Calculated properties

Compound	Symmetry	System	Functional	Remark	Defect formation enthalpy ΔHf [eV]
ordered Si0.5Ge0.375Sn0.125	Amm2, #38	neutral point defect Si_Sn, 32-site supercell, all Δμ = 0 relative to the elemental phases	r²SCAN+SOC	doubtful: it includes the strain energy of another functional's geometry	-0.59
Pb7STe6	P-1, #2	neutral point defect Pb_Te (site 2 of 3), 28-site supercell, all Δμ = 0 relative to the elemental phases	DFT (PBEsol)	-	2.14
NbMo7	R-3m, #166	neutral point defect Vac_Nb, 32-atom host supercell, Mo-rich regime	PET-MAD-S 1.6 (machine-learned potential)	-	2.78
NaAlSe2	C2/m, #12	neutral point defect Vac_Se (3-fold site), 32-site supercell, all Δμ = 0 relative to the elemental phases	DFT-LDA	doubtful: it includes the strain energy of another functional's geometry	3.21
Mo12IrNiAl2	Pmm2, #25	neutral point defect Vac_Al (site 1 of 2), 32-site supercell, all Δμ = 0 relative to the elemental phases	r2SCAN meta-GGA	-	3.98
Ta2TiC2Si	I4mm, #107	neutral point defect Vac_Ti, 30-site supercell, all Δμ = 0 relative to the elemental phases	SCAN+rVV10	doubtful: it includes the strain energy of another functional's geometry	6.61
Zr2Mo2C3	R3m, #160	neutral point defect Zr_i, 28-site supercell, all Δμ = 0 relative to the elemental phases	DFT (PBEsol)	-	4.15
Sb6STe8	Cm	neutral Te-on-Sb antisite (site 2 of 4), 30-atom cell, from the pure elements	HSE06+D3(BJ)	doubtful: it includes the strain energy of another functional's geometry	1.10
TiAuAl2	P4/mmm, #123	neutral point defect Vac_Ti, 32-site supercell, all Δμ = 0 relative to the elemental phases	HSE06 hybrid DFT	doubtful: it includes the strain energy of another functional's geometry	1.96
AuAg14Bi	Amm2, #38	neutral point defect Vac_Ag (site 5 of 7), 32-site supercell, all Δμ = 0 relative to the elemental phases	r²SCAN-L	doubtful: it includes the strain energy of another functional's geometry	0.77
InGa2PAs2	Cm, #8	neutral point defect Vac_P, 36-site supercell, all Δμ = 0 relative to the elemental phases	r²SCAN+D3(BJ)	doubtful: it includes the strain energy of another functional's geometry	3.34
RhPtGa4	P4/mmm, #123	neutral point defect Pt_Rh, 48-site supercell, all Δμ = 0 relative to the elemental phases	r²SCAN+SOC	-	-0.43